Calculated properties

[GGA-PBEsol] AlB2N2P (space group Imm2): density of states within about 0.2 eV of the Fermi energy = 0.096 states/eV per atom